When the (10-12) surface of Gd2HfN3 (P-3m1) is calculated with r2SCAN meta-GGA, the surface energy per unit area is 1.2 J/m^2.

When the (1 2 0) facet of Y15VO32 (Cm, No. 8) is calculated with r2SCAN meta-GGA, the surface energy per unit area is 1.0 J/m^2.

When the (11-23) facet of Zn3AgSc4 (R-3m, No. 166) is calculated with r2SCAN meta-GGA, the surface energy per unit area is 1.6 J/m^2.

We ran r2SCAN meta-GGA on the (10-12) surface of GdFe4B (P6/mmm) and found that its surface energy per unit area is 2.3 J/m^2.

We ran r2SCAN meta-GGA on the (3 0 1) facet of CuTa2 (I4/mcm, No. 140) and found that its surface energy per unit area is 2.8 J/m^2.

When the (01-11) facet of BiIn2Se (P-3m1, No. 164) is calculated with r²SCAN+rVV10, the surface energy per unit area is 0.4 J/m^2.

When the (1 0 -1) facet of LaAsO3 (P2_1/m, No. 11) is calculated with r2SCAN meta-GGA, the surface energy per unit area is 0.5 J/m^2.

We ran r2SCAN meta-GGA on the (1 1 -1) facet of Cs3BAs2 (C2/c, No. 15) and found that its surface energy per unit area is 0.2 J/m^2.

When the (1 0 0) facet of SrCsAsTe3 (P2_1/c, No. 14) is calculated with r²SCAN+rVV10, the surface energy per unit area is 0.2 J/m^2.

When the (011) surface of Pr3BiO4Br4 (Pmm2) is calculated with r2SCAN meta-GGA, the surface energy per unit area is 0.6 J/m^2.

We ran r²SCAN+rVV10 on the (2 1 0) facet of SnGe3 (P-4m2, No. 115) and found that its surface energy per unit area is 1.1 J/m^2.

When the (20-21) facet of In3Sr (P6_3/mmc, No. 194) is calculated with DFT (PBEsol), the surface energy per unit area is 0.6 J/m^2.